DFT results

Compound & Space group & Method & Bulk elastic modulus [GPa] \\
\hline
InGaSbN & P4/nmm & HSE06 & 53 \\